Calculated properties

## gas-phase DEA reaction AlCl(NH2) + e⁻ → Al(NH2) + Cl⁻
ωB97M-V//ωB97X-D3(BJ) results
remark: not checked against measurements
thermodynamic threshold energy at 0 K: -0.42 eV

## gas-phase dissociative electron attachment e⁻ + CH3CHFCH3 → iPr⁻ + F, parent molecule: 2-fluoropropane
ωB97M-V//ωB97X-D3(BJ) results
remark: not checked against measurements
thermodynamic threshold energy at 0 K: 5.21 eV

## InH⁺ + NH2 + 2e⁻ channel in electron ionization of gas-phase InH(NH2)
PBE0-D3(BJ)//ωB97X-D3(BJ) results
remark: not checked against measurements
thermodynamic threshold energy at 0 K: 9.56 eV

## the gas-phase dissociative ionization e⁻ + PH → P⁺ + H + 2 e⁻
B2GP-PLYP-D3(BJ)//ωB97X-D3(BJ) results
remark: not checked against measurements
thermodynamic threshold energy at 0 K: 13.33 eV

## the gas-phase dissociative ionization e⁻ + MoOCl → MoCl + O⁺ + 2 e⁻
CCSD(T)//ωB97X-D3(BJ) results
remark: not checked against measurements; a large triples correction
thermodynamic threshold energy at 0 K: 19.87 eV

## dissociative ionization of gaseous IrCl by electron impact to form Ir⁺ + Cl + 2 e⁻
PBE0-D3(BJ)//ωB97X-D3(BJ) results
remark: not checked against measurements; a ground state's spin is unsure
thermodynamic threshold energy at 0 K: 12.35 eV

## OH⁻ formation from gaseous MoF4(OH) by electron-induced ion-pair dissociation, leaving MoF4⁺
B2GP-PLYP-D3(BJ)//ωB97X-D3(BJ) results
remark: not checked against measurements
thermodynamic threshold energy at 0 K: 11.12 eV

## gas-phase ion-pair formation e⁻ + CH2OMe → OCH3⁺ (rearranged) + CH2⁻ + e⁻, parent molecule: methoxymethyl radical
CCSD(T)//ωB97X-D3(BJ) results
remark: not checked against measurements
thermodynamic threshold energy at 0 K: 10.65 eV